First-principles data

Rh5AuGa4 (space group P4/mmm) by DFT-r2SCAN -> reaction energy for loss of solid Ga 1.48 eV per Ga atom